Formula; Symmetry; Functional; Modulus of rigidity [GPa]; Modulus of elasticity [GPa]; Poisson ratio (ν); Density [g/cm³]; B [GPa]; Universal anisotropy
Y₆P₅; C2/m, no. 12; r²SCAN; 55.1; 134; 0.21; 4.24; 78.2; 0.34
Ge₂VO₆; P2₁/c, no. 14; r²SCAN+U; 52.8; 125; 0.18; 4.34; 63.4; 0.34